According to DD-PBE0, interstitial Cu at the Σ5 (210)[001] symmetric tilt grain boundary in diamond-cubic Si (charge +1, one solute atom per 0.99 nm²) (remark: not checked against measurements; no finite-size charge correction) has a lowest segregation energy, referenced to an interstitial site in bulk Si (negative values favour segregation) of -0.48 eV.